the reaction Mo(N(CH3)2)4(NH2)* → Mo(N(CH3)2)4(NH)* + H* on Mo/N-terminated β-Mo2N(001) by RPBE//rev-vdW-DF2 -> E$_a$ from the adsorbed reactant 1.27 eV